{"compound": "Zr3PtNiAgAl3", "space_group": "P-62c", "method": "DFT-HSE06", "density of states within about 0.4 eV of the Fermi level [states/eV per atom]": 0.408}
{"compound": "Sc3TiC2", "space_group": "P63/mmc", "system": "at 6 GPa", "method": "DFT-r2SCAN", "density of states within about 0.4 eV of the Fermi level [states/eV per atom]": 0.532, "spin polarisation near the Fermi level [%]": -13.32, "largest spin moment on one atom [μB]": 1.666}
{"compound": "VAu3", "space_group": "Pm-3m", "system": "spins parallel", "method": "PBEsol+SOC", "density of states within about 0.4 eV of the Fermi level [states/eV per atom]": 1.005, "largest spin moment on one atom [μB]": 2.454, "largest orbital moment on one atom, in size [μB]": 0.054}
{"compound": "TaWMoN3", "space_group": "R3", "system": "uniaxial [0001] strain of +1.5%", "method": "vdW-DF2", "density of states within about 0.4 eV of the Fermi level [states/eV per atom]": 0.444}
{"compound": "CdSiAs2", "space_group": "Ama2", "method": "WC", "density of states within about 0.4 eV of the Fermi level [states/eV per atom]": 0.183}
{"compound": "Ni6FeIr", "space_group": "P-3m1", "method": "DFT-r2SCAN", "density of states within about 0.4 eV of the Fermi level [states/eV per atom]": 0.937, "spin polarisation near the Fermi level [%]": -61.01, "largest spin moment on one atom [μB]": 3.223}
{"compound": "AmBi", "space_group": "R-3m", "method": "SCAN+rVV10", "density of states within about 0.4 eV of the Fermi level [states/eV per atom]": 2.289, "largest spin moment on one atom [μB]": 6.663}
{"compound": "HfZrV2Se2Te6", "space_group": "Pm", "method": "r2SCAN+rVV10", "density of states within about 0.4 eV of the Fermi level [states/eV per atom]": 0.451, "spin polarisation near the Fermi level [%]": 54.68, "largest spin moment on one atom [μB]": 1.726}
{"compound": "C26H12Br4FeO2S12", "space_group": "C2/c", "system": "ε_biax = +2% in the (001) plane", "method": "r2SCAN+D3(BJ)", "density of states within about 0.4 eV of the Fermi level [states/eV per atom]": 0.076, "spin polarisation near the Fermi level [%]": -24.04, "largest spin moment on one atom [μB]": 3.847}
{"compound": "ZrCo2Si2", "space_group": "I4/mmm", "method": "DFT-HSE06", "density of states within about 0.4 eV of the Fermi level [states/eV per atom]": 0.297}
{"compound": "BAlPSb", "space_group": "Fmm2", "method": "WC", "density of states within about 0.4 eV of the Fermi level [states/eV per atom]": 0.070}
{"compound": "Ti6TaAl5", "space_group": "Cmmm", "method": "vdW-DF-cx", "density of states within about 0.4 eV of the Fermi level [states/eV per atom]": 0.884}
{"compound": "La4AgZn2Al", "space_group": "C2/m", "system": "C2/m order", "method": "HSE12s", "density of states within about 0.4 eV of the Fermi level [states/eV per atom]": 0.771}
{"compound": "WNi3", "space_group": "Pmmn", "method": "TM", "density of states within about 0.4 eV of the Fermi level [states/eV per atom]": 0.686}
{"compound": "ZrMoSi", "space_group": "Pnma", "system": "ε_biax = -0.75% in the (001) plane", "method": "vdW-DF3-opt1", "density of states within about 0.4 eV of the Fermi level [states/eV per atom]": 0.483}
{"compound": "La3Ni2N6", "space_group": "I4/mmm", "system": "lattice fixed to that of La3Ni2O6", "method": "DFT-r2SCAN", "density of states within about 0.4 eV of the Fermi level [states/eV per atom]": 0.946}
{"compound": "Zr4MoGa", "space_group": "P4/mcc", "method": "DFT-r2SCAN", "density of states within about 0.4 eV of the Fermi level [states/eV per atom]": 0.991, "shear modulus (Hill average) [GPa]": 34.96, "Young's modulus (Hill average) [GPa]": 95.43, "elastic constant C11 [GPa]": 168.1, "elastic constant C12 [GPa]": 98.64, "elastic constant C13 [GPa]": 90.59}
{"compound": "HfTi2Zn2Al2", "space_group": "C2/m", "method": "rev-vdW-DF2", "remark": "doubtful: the average over energy may be far from the value at the Fermi level itself, and can even change the other way", "density of states within about 0.4 eV of the Fermi level [states/eV per atom]": 0.764}
{"compound": "Zr3SnSe6Te2", "space_group": "P1", "system": "at 3 GPa", "method": "EV93", "density of states within about 0.4 eV of the Fermi level [states/eV per atom]": 0.218}
{"compound": "Sn8Ge7Si", "space_group": "P3m1", "method": "DFT-r2SCAN", "density of states within about 0.4 eV of the Fermi level [states/eV per atom]": 0.115}
{"compound": "ZrPt2In", "space_group": "P42/mmc", "method": "DFT-HSE06", "density of states within about 0.4 eV of the Fermi level [states/eV per atom]": 0.455}
{"compound": "CrV2MoN4", "space_group": "P3m1", "system": "ordered, space group P3m1, 4% unlike pairs", "method": "DFT-PBEsol", "density of states within about 0.4 eV of the Fermi level [states/eV per atom]": 0.429, "energy relative to the P3m1 order with 9% unlike pairs [meV/atom]": -18.38}
{"compound": "SrLa3Mg4", "space_group": "P4/mmm", "method": "v2-sregTM", "density of states within about 0.4 eV of the Fermi level [states/eV per atom]": 1.078}
{"compound": "CoAg2Sb8", "space_group": "P-1", "method": "DFT (LDA)", "density of states within about 0.4 eV of the Fermi level [states/eV per atom]": 0.478}